HSE run on SnGe4Si(010) surface [#44], 8.2 Å layer with hydrogen surface passivation finished: E_vac − E_VBM = 4.75 eV
PBE+D3(BJ) run on nitrate of potash-IV(010) surface, 5.3 Å thick layer finished: E_vac − E_VBM = 5.94 eV
GGA-PBE run on Sc2TaNbO8(010) surface [#65], 6.9 Å thick layer finished: E_vac − E_VBM = 7.01 eV
optB88-vdW run on NiNbO4 [P2/c], (001) surface, 7.5 Å film finished: E_vac − E_VBM = 6.96 eV
HSE06@PBE run on SnGe2Te3(010) surface [#8], 4.2 Å thick layer finished: E_vac − E_VBM = 4.49 eV
r²SCAN run on zirconium oxide(100) surface [#12], 12.6 Å thick layer finished: E_vac − E_VBM = 7.44 eV
GGA-PBEsol run on GeSc2Te4(100) surface [#119], 8.9 Å thick layer finished: E_vac − E_VBM = 4.85 eV
GGA-PBE run on Pb2Sn2S3O, 2D sheet finished: E_vac − E_VBM = 4.31 eV
GGA-PBEsol run on SnSi5(010) surface [#44], 11.9 Å layer with hydrogen surface passivation finished: E_vac − E_VBM = 4.28 eV
HSE06@PBE run on wurtzite CdTe [P63mc], (10-10) surface, 12.1 Å film finished: E_vac − E_VBM = 5.74 eV [experimental value: CdTe (F-43m): ionisation energy = 5.7 eV]
GGA-PBEsol run on CsCl-type rubidium bromide(110) surface, 11.5 Å thick layer finished: E_vac − E_VBM = 5.16 eV
GGA-PBE run on SnPb3Se2Te2(100) surface [#12], 21.6 Å thick layer finished: E_vac − E_VBM = 3.86 eV
GGA-PBEsol run on zirconium titanate(100) surface [#51], 5.8 Å thick layer finished: E_vac − E_VBM = 6.45 eV
GGA-PBEsol run on Zn5S2Se2Te(11-20) surface [#160], 6.0 Å thick layer finished: E_vac − E_VBM = 5.66 eV
HSEsol run on zinc-blende CuCl [F-43m], (110) surface, 13.4 Å film (remark: doubtful: the cells may differ in a second way, such as a distortion that only some of them made, so their differences needn't come from the stated change) finished: E_vac − E_VBM = 6.31 eV
HSE06@PBE run on MgZnO2(11-20) surface [#156], 9.9 Å thick layer finished: E_vac − E_VBM = 7.23 eV
RPBE run on SnGeO4(100) surface [#65], 13.1 Å thick layer finished: E_vac − E_VBM = 7.81 eV
GGA-PBE run on wurtzite zinc(II) sulfide(10-10) surface, 13.3 Å thick layer finished: E_vac − E_VBM = 6.01 eV [experimental value: ZnS (phase not stated): ionisation energy = 7.5 eV]
PBEsol+D3 run on MgSn3O4 [#38], 2D sheet, 2 ML (remark: doubtful) finished: E_vac − E_VBM = 4.78 eV
GGA-PBEsol run on GaAlNAs(11-20) surface [#160], 7.1 Å thick layer finished: E_vac − E_VBM = 4.99 eV
PW91 run on tin(IV) oxide(10-10) surface [#152], 7.6 Å thick layer finished: E_vac − E_VBM = 6.98 eV [experimental value: SnO2 (P42/mnm): ionisation energy = 7.9 eV]
r²SCAN run on 1T-HfS2 [P-3m1], sheet, 1 layer finished: E_vac − E_VBM = 6.67 eV
revPBE run on Mg2CdO3(010) surface [#71], 4.5 Å thick layer finished: E_vac − E_VBM = 4.78 eV
HSE06@PBE run on GaAl2Sb3, (11-20)-oriented slab, ~9 Å thick ({110} of the parent cubic lattice), outermost Sb replaced by P finished: E_vac − E_VBM = 5.34 eV